First-principles data

Task: estimate the HSE06+D3 result for orthorhombic CuOCl in Pmmn, no. 59.
Answer: formation energy -0.28 eV per atom

Task: estimate the r²SCAN+rVV10 result for hexagonal YBa<sub>3</sub>Te<sub>2</sub>Se<sub>3</sub> in P6<sub>3</sub>/mcm, no. 193.
Answer: formation energy -2.11 eV per atom

Q: What does r²SCAN+rVV10 give for K3Cu3SeS2 in Cmcm?
A: The formation energy is -0.83 eV per atom.

Task: estimate the r²SCAN+rVV10 result for Li2ThTe3 in C2/m.
Answer: formation energy -1.29 eV per atom

Task: estimate the r2SCAN result for hexagonal RhSi in P6<sub>3</sub>/mmc, no. 194.
Answer: formation energy -0.66 eV per atom
Experiment gives RhSi (P213) a formation enthalpy of -0.63312 eV/atom.

Task: estimate the r²SCAN+rVV10 result for tetragonal HfSeS in I4/m, no. 87.
Answer: formation energy -1.60 eV per atom

Q: What does r²SCAN+rVV10 give for Sr3AsN in Pm-3m?
A: The formation energy is -1.11 eV per atom.

Q: What does r2SCAN give for rhombohedral Al<sub>3</sub>Zr<sub>3</sub>C<sub>5</sub> in R3m, no. 160?
A: The formation energy is -0.66 eV per atom.

Task: estimate the r2SCAN result for CaRh2P2 in I4/mmm.
Answer: formation energy -1.06 eV per atom

Task: estimate the r²SCAN+U result for MgVO3 in Cmcm.
Answer: formation energy -2.75 eV per atom

Q: What does r²SCAN+rVV10 give for rhombohedral Sn<sub>2</sub>MgCaO<sub>6</sub> in R3, no. 146?
A: The formation energy is -2.43 eV per atom.

Task: estimate the r²SCAN+rVV10 result for hexagonal HfS<sub>2</sub> in P6<sub>3</sub>/mmc, no. 194.
Answer: formation energy -1.56 eV per atom

Q: What does r2SCAN give for monoclinic PbPd<sub>2</sub>Ba<sub>2</sub> in C2/c, no. 15?
A: The formation energy is -0.66 eV per atom.

Q: What does r2SCAN give for monoclinic Nb<sub>2</sub>Zr<sub>2</sub>Ca<sub>3</sub>N<sub>8</sub> in C2, no. 5?
A: The formation energy is -1.52 eV per atom.

Task: estimate the r²SCAN+rVV10 result for Yb2Pd2Cd in P4/mbm.
Answer: formation energy -0.75 eV per atom

Task: estimate the r²SCAN+rVV10 result for trigonal MgBaSbH in P3m1, no. 156.
Answer: formation energy -0.92 eV per atom